DFT results

With r2SCAN meta-GGA, we obtain for the (11-21) surface of Ta2N in P-31m a surface energy of 2.4 J/m².
Calculations on ZnMg₃S₄ in Pmn2₁ (temperature: 300, grain: 20, mass of: S, mass: 21.4) with Boltzmann equation in r2SCAN, with S's mass set to 21.4 yield a mean lattice thermal conductivity at 300 K by the Boltzmann equation in r2SCAN, with one element's mass changed of 14.42 W/(m K), a lattice thermal conductivity in its best direction at 300 K by the Boltzmann equation in r2SCAN, with one element's mass changed of 15.02 W/(m K), a lattice thermal conductivity in its worst direction at 300 K by the Boltzmann equation in r2SCAN, with one element's mass changed of 13.46 W/(m K), a ratio of the best direction's lattice thermal conductivity to the worst's at 300 K by the Boltzmann equation in r2SCAN, with one element's mass changed of 1.12, a mean lattice thermal conductivity with one isotope of each element at 300 K by the Boltzmann equation in r2SCAN, with one element's mass changed of 15.06 W/(m K) and a mean width of the phonons, as a share of their frequency, at 300 K by the Boltzmann equation in r2SCAN, with one element's mass changed of 1.10 %.
Calculations on K₂GeSe₄(100) in P2₁/c with r2SCAN+rVV10 yield an ionization potential of 5.1 eV.
Calculations on Ir₂GdSi₂ in P4/nmm with r2SCAN+rVV10 yield a volume of 17 Å³ per atom.
With r2SCAN meta-GGA, we obtain for Al₄Ca(110) in I4/mmm a surface energy of 0.8 J/m².
Calculations on the (101) surface of Ag4SbSe5 in I4/m with r2SCAN meta-GGA yield a surface energy of 0.4 J/m².
Calculations on Ba2SnS4 in P21/c with r2SCAN meta-GGA yield a lattice thermal conductivity along a at 300 K by the Boltzmann equation in r2SCAN of 0.46 W/(m K), a lattice thermal conductivity along b at 300 K by the Boltzmann equation in r2SCAN of 0.45 W/(m K), a lattice thermal conductivity along c at 300 K by the Boltzmann equation in r2SCAN of 0.52 W/(m K), a free path beyond which half of the heat is carried at 300 K by the Boltzmann equation in r2SCAN of 7.9 nm, a mean lattice thermal conductivity with one isotope of each element at 300 K by the Boltzmann equation in r2SCAN of 0.48 W/(m K) and a share of the heat-carrying phonons' scattering that is by four-phonon collisions at 300 K by the Boltzmann equation in r2SCAN of 16.7 %.
With r2SCAN meta-GGA, we obtain for the (102) surface of WFeB in Pnma a surface energy of 3.2 J/m².
Calculations on InLiS₂(011) in Pna2₁ with r2SCAN+rVV10 yield a surface energy of 0.7 J/m².
Calculations on MoLuO₄ in C2/c with r2SCAN with independent particles and HSE06's gap yield a spread of the onset of absorption between polarisations of 0.33 eV, an electronic permittivity by independent particles of 5.08, a limiting solar efficiency of a film 500 nm thick of 18.0 % and an absorption coefficient at 589 nm of 1.42 per μm.
With r2SCAN meta-GGA, we obtain for BiIrO4 in P21/c (remark: the magnetic order is undecided) a net moment of 0.0 μB per atom.
With r2SCAN meta-GGA, we obtain for Pr₅GeSi₂ in I4/mcm a density of 6.29 g/cm³, an energy above competing phases of 1 meV/atom and a states at Fermi level of 0.62 per eV per atom.